First-principles data

| Formula | Symmetry | Case | Method | Remark | Result |
|---|---|---|---|---|---|
| SrF2(111) | - | reaction Sr(acac)2* → Sr vacancy + Sr(acac)2(g) at a top Sr atom (originally bonded to 7 F), A = 1.29 nm² per surface cell | RPBE//r2SCAN+rVV10 | not checked against measurements; crowded by its periodic images | energy change on desorption of the etch product 1.74 eV |
| gaseous RuF3(OH)⁺ | - | doublet, cation of: trifluoro(hydroxo)ruthenium | ωB97X-D3(BJ) | - | widest angle at ruthenium between Ru–F and Ru–O bonds 111 degrees |
| low-density a-InGaZnO4 model with ρ = 5.24 g·cm⁻³ | - | O vacancy (charge +1; the missing O was bonded to 2 In and 1 Zn; nearest metals In at 2.0 Å, In at 2.0 Å, Zn at 2.2 Å, Zn at 3.1 Å and Ga at 3.1 Å) | HSE06 on r2SCAN geometries | not checked against measurements; a learned potential made the glass; this form is never the stable one in HSE06 | second-moment width √M2 of the full In, Ga and H ESR hyperfine envelope 363.9 mT; overall ESR hyperfine broadening from In, Ga and H nuclei (standard deviation σ, single dominant nucleus excluded) 103.0 mT; spin PR (fraction of the ~170-atom supercell) 0.045 |
| the reaction Ti(CH3)Cl2* → Ti(CH3)Cl* + Cl* on Al-terminated Al3Ti(110) | - | - | harmonic transition-state theory on optB88-vdW//rev-vdW-DF2 | the same calculation in rev-vdW-DF2 missed its lab check on barriers; no saddle was found on the path | log10 of the forward rate constant in s⁻¹ at 200 °C 9.7; log10 of the forward rate constant in s⁻¹ at 300 °C 10.5; log10 of the forward rate constant in s⁻¹ at 400 °C 11.0; common logarithm of the rate constant of the back reaction in s⁻¹ per site, at 300 °C and unit coverages 13.1 |
| SiO2/4H-SiC (polar faces) | - | C atom (bonded to 1 C at 1.47 Å and 3 Si at 1.83 to 1.92 Å; bonded to the added C; 3.4 Å into the 4H-SiC from the interface at the C face (000-1) of 4H-SiC) at interstitial C (charge -1; spin moment 1 μB; 2.2 Å into the 4H-SiC from the interface at the C face (000-1) of 4H-SiC) in a stack | r2SCAN ΔSCF on HSE06 geometries | atoms' shifts narrowly missed their lab check; one small model of the interface; the mean of any spin-split line | C 1s binding energy minus its average over interior sites of the 4H-SiC without the defect -0.40 eV |
| orthorhombic Pca2₁ Hf0.5Zr0.5O2 | - | Hf16Zr16O64 SQS (one configuration), (001) film, in-plane strain 0% biaxial, single domain, long axis labelled 1, polarization axis labelled 3 with its sense taken from the fluorite parent | DFT-LDA | not checked against measurements | elastic stiffness constant C44 92 GPa; elastic stiffness constant C55 98 GPa; elastic stiffness constant C66 138 GPa |
| clean (111) surface of copper | - | reaction [C2H3O2]* + Ru(dmbd)(CO)3 → [C2H3O2]Ru(dmbd)(CO)2* + CO (Ru(dmbd)(CO)3 = tricarbonyl(2,3-dimethylbutadiene)ruthenium) at a full inhibitor layer of acetic acid (bound by AcOH → C2H3O2* + ½ H2; 6.7 per nm²), slab cell with a surface area of 1.48 nm² | rev-vdW-DF2//r2SCAN+rVV10 | not checked against measurements; an unconfirmed saddle | transition-state energy referenced to the reactants at infinite separation 1.56 eV; activation energy Ea referenced to the adsorbed state 1.92 eV |
| fluorinated (-111) facet of m-ZrO2 carrying 18.0 F per square nanometre | - | ligand transfer F* + Hhfac → hfac* + HF, which hands hfac to a top Zr atom (originally bonded to 5 F and 3 O), A = 1.33 nm² per surface cell | r2SCAN+rVV10 | this method missed its lab check on barriers; a lower path may exist; the starting site has a lower form; the surface is metastable, as it has a lower form | activation energy Ea, referenced to the adsorbed state 1.20 eV; energy of the TS referenced to the separated reactants 0.44 eV; activation energy of the reverse reaction, measured from the adsorbed products 0.09 eV |
| SiH3 adsorbed on Ni/Si-terminated NiSi(111) precovered with 1.9 (Cp) per nm² | - | 1.54 nm² cell | r2SCAN+rVV10//rev-vdW-DF2 | the same calculation in rev-vdW-DF2 missed its lab check on clean surfaces; the clean surface's cell may differ in width | E_ads − E_ads(clean surface), positive if weaker 0.00 eV |
| clean Si(001)-(2×1) surface | - | reaction SiH4(g) → SiH3* + H* (dissociative adsorption; SiH3 goes to the Ge atom and H to the Si atom) at neighbouring atoms of two dimers in one row (bare Si and bare Ge), lateral cell area of 2.36 nm² | transition-state theory on r2SCAN+rVV10 | this method missed its lab check on barriers; a state with two lone dangling bonds may have a lower, spin-polarized form | common logarithm of the barrier-crossing frequency per free site, in s⁻¹, from the gas at 1 Torr and 400 °C 1.9; common logarithm of the barrier-crossing frequency per free site, in s⁻¹, from the gas at 1 Torr and 600 °C 2.2; common logarithm of the barrier-crossing frequency per free site, in s⁻¹, from the gas at 1 Torr and 800 °C 2.4; common logarithm of the barrier-crossing frequency per free site, in s⁻¹, from the gas at 1 Torr and 1000 °C 2.6; lg(k/s⁻¹), adsorbed state → TS, at 400 °C 8.8; lg(k/s⁻¹), adsorbed state → TS, at 600 °C 9.6 |
| amorphous multicomponent oxide with In, Ga and Zn cations in a mole ratio of 5:1:3 | - | O atom (bonded to 3 In and 1 Zn at 1.98 to 2.44 Å), defect-free, melt-quenched sample 2 | LAK on r2SCAN geometries | such values missed their lab check; a learned potential made the glass | ¹⁷O quadrupole coupling C_Q (eQV_zz/h) 3.47 MHz |
| Al(C2H5)2* + RhCl(PF3)2* -> Al(C2H5)2Cl* + Rh(PF3)2* on Al/Rh-terminated RhAl (110) | - | - | optB88-vdW//rev-vdW-DF2 | the same calculation in rev-vdW-DF2 missed its lab check; only an estimate, as no saddle converged | activation energy relative to the separately adsorbed reactants 0.17 eV |
| amorphous multicomponent oxide with In, Ga and Zn cations in a mole ratio of 4:2:3 | - | In atom (bonded to 6 O at 2.14 to 2.28 Å), defect-free, melt-quenched sample 2 | r2SCAN meta-GGA | such values missed their lab check, which had only other elements; a learned potential made the glass | ¹¹⁵In nuclear quadrupole coupling constant (C_Q) 89 MHz; asymmetry parameter of the nuclear quadrupole interaction 0.73 |
| amorphous Al2O3 with 7.2 OH/nm² | - | SiCl4 adsorbed, 10 Pa gas pressure, 1.11 nm² cell | transition-state theory on HSE06-D3(BJ)//r2SCAN+rVV10 | not checked against measurements; includes a surface proton's move; one patch of a glass that a learned potential made; the slab has a lower form | log10 θeq of the intact molecule at 250 °C, neglecting reactions -3.9 |
| wurtzite-type AlN with strontium substituted on 4.17% and hafnium on 4.17% of the cation sites | - | unstressed, disorder represented by a single Al44Sr2Hf2N48 quasirandom cell | r2SCAN+rVV10 | not checked against measurements | cell parameter a 3.161 angstrom; cell parameter c 5.023 angstrom |
| CO2(ads) → CO(ads) + O(ads) on the Ni(111) surface | - | - | rev-vdW-DF2 | this method missed its lab check | ETS − EIS, with the adsorbed reactant as initial state 0.49 eV; transition-state energy referenced to the vapour-phase reactant 0.33 eV |
| VH + O⁻ channel of DEA to gaseous V(O)H | - | - | B2GP-PLYP-D3(BJ)//ωB97X-D3(BJ) | not checked against measurements | thermochemical onset at 0 K 5.17 eV |
| gaseous Mo(NtBu)H | - | name: (tert-butylimido)hydridomolybdenum | r2SCAN-D4//ωB97X-D3(BJ) | not checked against measurements | vertical ionisation energy (VIE) 7.52 eV; adiabatic IE 6.46 eV; vertical EA 0.57 eV |
| amorphous ternary oxide containing indium and gallium in a mole ratio of 3 to 1 | - | O atom (bonded to 1 In and 2 Ga; 2.42 Å from the defect) at an O vacancy holding two H (charge 0; as two H on metals; the missing O was bonded to 1 In and 2 Ga; nearest metals Ga at 1.8 Å, In at 2.2 Å, Ga at 2.5 Å, Ga at 2.9 Å and Ga at 3.5 Å) | LAK on r2SCAN geometries | such values missed their lab check; a learned potential made the glass | ¹⁷O quadrupole coupling C_Q (eQV_zz/h) 5.97 MHz |
| amorphous HfO2 with 6.7 OH/nm² | - | reaction Hf(NMe2)4 → HfC8H24N4(H)* (in which the surface's O-H bond parts, with what it took from the surface in brackets; Hf(NMe2)4 = tetrakis(dimethylamido)hafnium) at a full inhibitor layer of benzenethiol (bound by PhSH + OH* → C6H5S* + H2O; 4.2 per nm²), less one molecule per cell,, 10 Pa gas pressure, 1.19 nm² cell | transition-state theory on rev-vdW-DF2//r2SCAN+rVV10 | not checked against measurements; an unconfirmed saddle; one patch of a glass that a learned potential made; the product can fall back, so it assumes a further step that takes 1 s; with estimated vibrations | log10 of the net turnover frequency in s⁻¹ at 150 °C, neglecting competing reactions -5.7; log10 of the net turnover frequency in s⁻¹ at 250 °C, neglecting competing reactions -8.6; log10 of the net turnover frequency in s⁻¹ at 350 °C, neglecting competing reactions -10.5 |
| β-Si3N4(0001) slab carrying 6.0 OH and 6.0 NH surface groups per nm² | - | reaction O-H* + Ru(acac)2(CO)2 → O-Ru(acac)(CO)2* + Hacac (Ru(acac)2(CO)2 = bis(acetylacetonato)dicarbonylruthenium), 10 Pa gas pressure, 1.50 nm² cell | transition-state theory on ωB97M-V//r2SCAN+rVV10 | r2SCAN+rVV10 missed its lab check on sticking probabilities; the saddle may be that of another motion; the slab has a lower form | log10 of the net turnover frequency in s⁻¹ at 150 °C, neglecting competing reactions -6.6; log10 of the net turnover frequency in s⁻¹ at 250 °C, neglecting competing reactions -5.0; log10 of the net turnover frequency in s⁻¹ at 350 °C, neglecting competing reactions -4.4; log10 of the net turnover frequency in s⁻¹ at 450 °C, neglecting competing reactions -4.0 |
| K2SnBi | Pbcm, No. 57 | crystal structure from r2SCAN, cell edges c, a, b in order of increasing length | DFT (PBEsol) | without dispersion, so weakly bound layers or chains may lie too far apart | vF (Fermi-surface average) 6.78 ×10⁵ m/s |
| Ni3Al | Pm-3m, No. 221 | V_Al (q = 0), Δμ_Al = 0 relative to the pure element | PBEsol on rescaled r2SCAN geometries | not checked against measurements; run without spin, though r2SCAN would give the crystal moments | formation energy E_f 4.01 eV |
| glassy HfF4 | - | reaction Hf* + 4 F* + 3 SiBr4(g) → Hf vacancy + HfFBr3(g) + 3 SiFBr3(g) at a top Hf atom (originally bonded to 6 F), A = 1.39 nm² per surface cell | ωB97M-V//r2SCAN+rVV10 | r2SCAN+rVV10 missed its lab check on which materials etch; one site of one small amorphous model | overall reaction energy per atom removed 2.02 eV |
| thermal ALD of Al3Ta on Al-terminated Al3Ta(110) from Ta(CH3)3Cl2, then AlCl3, then H2 | - | doses: 10 Pa for 2 s then 100 Pa for 10 s then 100 Pa for 10 s, with 5 s purges | a mean-field microkinetic model on r2SCAN+rVV10//rev-vdW-DF2 (worse than guessing on published processes) | this model missed its lab check; growth from the precursor alone may be false; the model has no sink for the precursor's carbon, so any that stays limits growth; saturation is unsure, as dense layers rebuild the surface; no growth of Al3Ta; that may be false, as this functional puts deposition too far uphill | net Al atom uptake per ALD cycle at 100 °C 0.00 atoms/nm²; net Ta atom uptake per ALD cycle at 100 °C 0.00 atoms/nm²; net Al atom uptake per ALD cycle at 200 °C 0.00 atoms/nm²; net Ta atom uptake per ALD cycle at 200 °C 0.00 atoms/nm²; net Al atom uptake per ALD cycle at 300 °C 0.00 atoms/nm²; net Ta atom uptake per ALD cycle at 300 °C 0.00 atoms/nm² |
| Ni3Ti-type TiPd3 | - | geometry optimized at the r²SCAN level | LAK + Boltzmann transport with a constant mean free path | the same calculation in r2SCAN missed its lab check | ordinary Hall coefficient R0 at 295 K in a weak field parallel to a (negative for electron-like carriers) 1.04 ×10⁻¹⁰ m³/C; ordinary part of the weak-field Hall coefficient at 295 K for H//c (RH < 0 if electron-like) 17.2 ×10⁻¹⁰ m³/C; ordinary ⟨RH⟩ (295 K, B → 0, orientation average) 6.42 ×10⁻¹⁰ m³/C |
| the Σ3 (112)[1-10] symmetric tilt grain boundary in diamond-cubic Si | - | - | DFT (PBEsol) | not checked against measurements; a lower structure may exist | specific grain boundary energy 0.346 J/m^2 |
| hydrogenated amorphous silicon carbonitride (SiCN:H) with 21% H (modelled as Si46N32C26H28) | - | reaction Si-H + HF → Si-F + H2 of one molecule with one Si-H bond, at the bond with the lowest transition state found | PBE0-D3(BJ) on r2SCAN+rVV10 geometries | barely checked against measurements; the glass is a bond-switching model; this glass's gap and easiest reactions may be those of defects; probably about 0.2 eV too low, to judge by coupled cluster on molecules; a higher saddle may lie on the way | activation energy relative to the molecule's lowest-energy state next to the bond 0.79 eV |
| InP | - | H_i, lowest formation energy configuration for each q | DD-r2SCAN | - | min eig(Pij), elastic dipole tensor, q = +1, EF − E_VBM = 0 (positive for expansion) 5.2 eV; elastic dipole P_mid (intermediate eigenvalue, positive for outward expansion of the crystal), charge +1, EF = VBM 5.2 eV; P_max(q = +1, EF = E_VBM), largest eigenvalue of the elastic dipole tensor (positive = expansion) 8.2 eV |
| Zr-doped 180° (100) domain wall (Zr on the Hf site) in the polar orthorhombic Pca2_1 phase of HfO2 | - | tetragonal motif maintained across the boundary, polar layers not offset, defect with charge 0 at (0.5, 0, 0.5) in the paraelectric parent cell, 51 Å² of boundary per defect | r2SCAN on r2SCAN+rVV10 geometries | not checked against measurements | magnitude of the defect energy difference between the two domains 0.000 eV |
| Si0.5Ge0.5(100)-(2×1), with one H on each dimer atom versus amorphous SiO2 with 4.1 OH per nm² | - | initial uptake of GeH4 with no inhibitor, precursor partial pressure 10 Pa | transition-state theory on r2SCAN+rVV10 (no better than guessing on published processes) | this method missed its lab check on sticking probabilities; first steps on ideal surfaces, not a film's selectivity; one patch of a glass that a learned potential made; the reference surface relaxed to a lower form; the slab has a lower form; this approach missed its lab check on selectivity | log10 of the uptake rate on H-terminated SiGe over that on SiO2 (400 °C) -2.3; log10 of the uptake rate on H-terminated SiGe over that on SiO2 (500 °C) -1.9; log10 of the uptake rate on H-terminated SiGe over that on SiO2 (600 °C) -1.5 |
| reaction of adsorbed Al(CH3)3F with adsorbed MoOF3 to form adsorbed Al(CH3)2F and MoO(CH3)F3 on Mo(110) | - | - | optB88-vdW//rev-vdW-DF2 | this method puts whole depositions too far uphill; a pose with a barely broken bond is lower | reaction energy relative to isolated adsorbed species, without coadsorbate interactions -0.36 eV |